## gaseous Co(CO)2(NO)(OH2), name: aquadicarbonyl(nitrosyl)cobalt
B2GP-PLYP-D3(BJ)//ωB97X-D3(BJ) results
remark: not checked against measurements
vertical ionization energy: 7.73 eV
adiabatic ionization energy: 6.75 eV
AEA (anion consists of loosely bound fragments): 1.50 eV
VDE (fragmented anion, loosely held together): 2.29 eV

## gaseous BeI, name: beryllium monoiodide
B2GP-PLYP-D3(BJ)//ωB97X-D3(BJ) results
remark: not checked against measurements
vertical ionization energy: 8.31 eV
adiabatic ionization energy: 8.26 eV
EA_v: 1.04 eV
electron affinity E(optimized neutral) − E(optimized anion): 1.28 eV
vertical detachment energy (VDE) of the anion: 1.54 eV

## gaseous MoOF4, name: tetrafluorooxomolybdenum
B2GP-PLYP-D3(BJ)//ωB97X-D3(BJ) results
remark: not checked against measurements
vertical ionization energy: 14.68 eV
adiabatic ionization energy: 13.16 eV
EA_v: 2.65 eV
electron affinity E(optimized neutral) − E(optimized anion): 3.27 eV
vertical detachment energy (VDE) of the anion: 3.63 eV

## gaseous GeMeI3, name: triiodo(methyl)germane
CCSD(T)//ωB97X-D3(BJ) results
remark: not checked against measurements
vertical ionization energy: 9.29 eV
adiabatic ionisation potential (AIP) for forming the rearranged cation: 8.99 eV
electron affinity E(optimized neutral) − E(optimized anion): 1.93 eV

## gaseous BH3(OH2), name: aquatrihydridoboron
ωB97M-V//ωB97X-D3(BJ) results
remark: not checked against measurements
vertical ionization energy: 11.13 eV
adiabatic ionization energy: 9.45 eV

## gaseous SnBrI3, name: bromotriiodotin
r²SCAN-D4//ωB97X-D3(BJ) results
remark: not checked against measurements
vertical ionization energy: 9.12 eV
adiabatic ionization energy: 9.13 eV
electron affinity E(optimized neutral) − E(optimized anion): 2.93 eV

## gaseous C6F12O, name: perfluoro(2-methyl-3-pentanone)
ωB97M-V//ωB97X-D3(BJ) results
vertical ionization energy: 11.60 eV
adiabatic ionization energy: 11.05 eV
electron affinity E(optimized neutral) − E(optimized anion): 1.69 eV

## gaseous CF2ICF2I, name: tetrafluoro-1,2-diiodoethane
CCSD(T)//ωB97X-D3(BJ) results
vertical ionization energy: 10.06 eV